Simulation summary

Task: estimate the r2SCAN molecular dynamics result for the recoil ejection of Br from the surface of surface obtained by adding 3.4 HBr units per nm² to clean Si(100) with p(2×2) dimer buckling (single recoil event of 5.01 eV, outermost Br knocked outward at 0° to the surface normal, 1 Br-Si bond to the substrate, 1.18 nm² supercell at 0 K).
Answer: force on Br at 16.19 fs (positive back toward the surface) 2.23 eV/Å, force on Br at 33.79 fs (positive back toward the surface) 2.20 eV/Å, force on Br at 53.59 fs (positive back toward the surface) 1.94 eV/Å, force on Br at 77.79 fs (positive back toward the surface) 1.47 eV/Å and force on Br at 110.79 fs (positive back toward the surface) 0.53 eV/Å